Computed values

| crystal | symmetry | functional | remark | formation energy per atom [eV per atom] |
|---|---|---|---|---|
| LuYO4 | Cm | vdW-DF-cx | doubtful: it includes the strain energy of another functional's geometry | -3.20 |
| Ba2Zn2SiGe | P-6m2 | r²SCAN | - | -0.53 |